Calculated properties

When In2CN2O2 in P63/mmc, #194 is calculated with DFT (PBEsol), the volume is 12.5 Å³/atom.

When LaScN2 in P3m1 (on the lattice of YScN2) is calculated with r2SCAN meta-GGA, the mean distance to the nearest neighbour is 2.319 Å and the mean distance from the La site to its 6 nearest neighbours is 2.468 Å.

When La3NiAg2 in P4/mmm (on the lattice of Y3NiAg2) is calculated with MACE-MPA-0 (machine-learned potential) (remark: without LO-TO splitting), the highest zone-center phonon frequency is 131 cm-1.

When Cd2Hg2ZnS5 in I-4m2 (-1.5% biaxial strain in the (001) plane) is calculated with r2SCAN+rVV10, the volume is 23.8 Å³/atom.